Ag5Zn3La2 (#5)
functional: r²SCAN
mean separation ⟨d⟩ between zinc and its 5 closest neighbors: 2.648 angstrom
mean separation ⟨d⟩ between silver and its 5 closest neighbors: 2.694 angstrom